With PET-OMat-S (machine-learned potential), we obtain for ordered Sc₀.₅In₀.₅N (P2/m, monoclinic) a mean atomic volume of 12.3 Å³/atom.
With PBEsol, we obtain for a Hg₃Se₂Te₂Zn(010) slab (Cm, monoclinic) (10.9 Å film) an IP of 5.08 eV.
With WC, we obtain for an Ag₂NiSn(100) slab (P4/nmm, tetragonal) (4.2 Å film) (remark: doubtful: it includes the strain energy of another functional's geometry) a surface energy per unit area of 1.09 J m-2.
With PBE, we obtain for CIn₂S (R3m, rhombohedral) a unit-cell parameter a of 3.840 Å and a unit cell dimension c of 20.11 Å.
Calculations on an Al₂GaInP₄(010) slab (Cm, monoclinic) (5.9 Å film) with HSE06@PBE yield a theoretical Eg^dir of 1.210 eV.
Calculations on Co₄FeMn₃P₄ (Pm, monoclinic) with PBE yield a magnetic moment of 0.90 μB/atom.
With LDA, we obtain for a neutral Sb-on-Te antisite (site 5 of 7) in Bi₂GeSb₂Te₇ (P3m1, trigonal) (36-atom cell) a theoretical width of the largest electronic gap close to EF of 0.209 eV and a theoretical ε(lowest unoccupied) − ε(highest occupied) of 0.000 eV.
Calculations on a neutral Si monovacancy (site 8 of 8) in Si₄Sn₃ (Cm, monoclinic) (42-atom cell) with revPBE yield an electronic density of states near the Fermi level (within about 0.4 eV) of 0.180 states/eV per atom.